With r2SCAN, we obtain for a (110)-oriented Ta3VW2 surface in P4/mmm, No. 123 (slab thickness = 9.0 Å) a density of states within about 0.2 eV of the Fermi level of 1.034 states/eV per atom.
With PBEsol, we obtain for a (110)-oriented CrMn2Si surface in Fm-3m, No. 225 (slab thickness = 5.9 Å) (remark: doubtful) a density of states within about 0.2 eV of the Fermi level of 0.848 states/eV per atom, a spin polarisation near the Fermi level of -27.51 % and a largest spin moment on one atom of 1.728 μB.